When a surface Ru atom (bonded to 6 Al and 4 Ru, and to Sn of the adsorbate; level with the adsorbate-free surface's top heavy atom) beside intact adsorbed SnCl4 on bare RuAl(110) surface (θ = 1.00 nm⁻²) is calculated with PBEsol ΔSCF on r2SCAN+rVV10 geometries (remark: its lab check passed, but had no case like this; partly dissociated, with a bond stretched by over 18%; at best metastable, as a reacted form is lower), the binding energy offset of the ruthenium 3d5/2 photoemission peak from the substrate's own peak is 0.06 eV.
When a Hf-on-B substitution (Hf$_{\mathrm{B}}$) in cubic boron phosphide is calculated with DD-RSH-CAM (remark: this charge state isn't settled), the r$_{min}$(Hf–P), charge state q = +1 is 2.30 Å, the magnitude of the Hf displacement from its lattice site for defect charge +1 is 0.90 Å, the r$_{min}$(Hf–P), charge state q = 0 is 2.31 Å and the magnitude of the Hf displacement from its lattice site for defect charge 0 is 0.98 Å.
When a free-standing HfO$_2$ slab (parent phase: tetragonal P42/nmc, orientation: (112), cation layers: 8) (3.6 × 3.6 × 5.2 Å cell setting, -1.5% equibiaxial strain, adsorbate-free) is calculated with r2SCAN+rVV10 (remark: the same calculation in HSE06 missed its lab check; it may have no barrier to the lower form; only metastable; the k-mesh can miss a band edge), the bulk-referenced ionization potential (average of the two surfaces) is 7.32 eV.
We ran optB88-vdW//r2SCAN+rVV10 on the reaction HfCp(NMe2)3 → C11H22HfN3* + H* (by C-H scission; HfCp(NMe2)3 = (cyclopentadienyl)tris(dimethylamido)hafnium) at a full inhibitor layer of hexafluoroacetylacetone (enol) (bound by Hhfac → C5HO2F6* + ½ H2; 2.7 per nm²) on clean copper (111) surface (1.48 nm² of surface per supercell) (remark: not checked against measurements; a product has no bond to the surface, and might desorb; the inhibitors move aside, over an unknown barrier) and found that its energy change of reaction from isolated reactants to adsorbed products is -0.68 eV.